Calculated properties

r2SCAN+rVV10 gives a surface O atom (bonded to 2 Ti, and to Ta of the adsorbate; level with the adsorbate-free surface's top heavy atom; one of 2 alike) beside the adsorbed product of the step Ta(NMe2)5 → Ta(NMe2)4* + NMe2* on bare anatase TiO2(101) (coverage 0.86 per nm²) (remark: the product may have lower forms) a shortest O–Ti bond of 1.94 Å, a largest bond length d(O–Ti) of 2.13 Å and an interatomic distance of the O-Ta bond (substrate to adsorbate) of 1.96 Å.